Computed values

PtRu2Ti (P21/m) was studied in PET-OMat-S (machine-learned potential), where its bulk modulus B0 equals 224 GPa.
B3Zr2 (Cmcm) was studied in PET-MAD-S 1.6 (machine-learned potential), where its bulk modulus B0 equals 173 GPa.
Within SevenNet-l3i5 (machine-learned potential), Cr3NiN (P-4m2) (remark: doubtful) is found to have a bulk modulus B0 of 375 GPa.
PdSi2Zr2 (Immm) was studied in PET-OMat-S (machine-learned potential), where its bulk modulus B0 equals 141 GPa.
NiTa3W2 (P4/mmm) was studied in PET-OMat-S (machine-learned potential), where its bulk modulus B0 equals 219 GPa.
Al5Bi4InP2 (Cm) was studied in PET-MAD-S 1.6 (machine-learned potential), where its bulk modulus B0 equals 51 GPa.
H7N3O2Sn2 (P-1) was studied in rVV10, where its bulk modulus B0 equals 17 GPa.
Within r2SCAN, Pd is found to have a bulk modulus B0 of 187 GPa. Experimentally, Pd (Fm-3m) has a bulk modulus of 180.8 GPa (fcc).
AgCoRu6 (P2/m) was studied in MACE-MPA-0 (machine-learned potential), where its bulk modulus B0 equals 249 GPa.
FeGaMnNb (P-43m) was studied in MACE-MPA-0 (machine-learned potential), where its bulk modulus B0 equals 184 GPa.
AgAs2In3Te2 (P-4m2) was studied in PBEsol, where its bulk modulus B0 equals 51 GPa.
NiMn2TiO6 (R3) was studied in r2SCAN, where its bulk modulus B0 equals 200 GPa.
Within PBEsol, Ca6OSc2 (Fm-3m) is found to have a bulk modulus B0 of 29 GPa.
Within PBEsol, AlLiSe4Zn2 (I-4) (on the lattice of LiCd2AlSe4) is found to have a bulk modulus B0 of 30 GPa.
Within PET-OMat-S (machine-learned potential), Ni6BBi2 (Fm-3m) is found to have a bulk modulus B0 of 129 GPa.
Within PBEsol, Al4FeSc2Si2 (I4/mmm) is found to have a bulk modulus B0 of 106 GPa.
KBiZr2O6 (R3) was studied in r2SCAN, where its bulk modulus B0 equals 101 GPa.
AgCuRh4 (Amm2) was studied in r2SCAN, where its bulk modulus B0 equals 214 GPa.
AgCdCuPbSe2Te2 (P1) was studied in PET-MAD-S 1.6 (machine-learned potential), where its bulk modulus B0 equals 44 GPa.
Within PBEsol0, MoO12Sc6 (R-3) is found to have a bulk modulus B0 of 190 GPa.
AuCd2In2Ir (P4/mmm) was studied in PBEsol, where its bulk modulus B0 equals 90 GPa.
Within r2SCAN+rVV10, Pt2Se8SnV (P2/m) is found to have a bulk modulus B0 of 43 GPa.
Within PBEsol, HgMgP4Pb2 (I-4) (on the lattice of MgHgSn2P4) is found to have a bulk modulus B0 of 71 GPa.
MoAgPt (Cmmm) was studied in PET-OMat-S (machine-learned potential), where its bulk modulus B0 equals 161 GPa.
AlN6W5 (P3m1) was studied in MACE-MPA-0 (machine-learned potential), where its bulk modulus B0 equals 198 GPa.
Au2CdLaZn2 (P-3m1) was studied in r2SCAN, where its bulk modulus B0 equals 88 GPa.
Co6Cu2FeNi (Amm2) was studied in PET-OMat-S (machine-learned potential), where its bulk modulus B0 equals 135 GPa.
Within MACE-MPA-0 (machine-learned potential), FeHfInRh (P-42m) is found to have a bulk modulus B0 of 145 GPa.
Fe3Al2Ga (P-3m1) was studied in PBEsol, where its bulk modulus B0 equals 192 GPa.
AlCr2LaO6 (R3) was studied in HSE06 (remark: not the ground state), where its bulk modulus B0 equals 199 GPa.
Zn2In2N2SO (Pm) was studied in PBEsol, where its bulk modulus B0 equals 109 GPa.
Br6CdK2Sn (R3) was studied in AM05, where its bulk modulus B0 equals 22 GPa.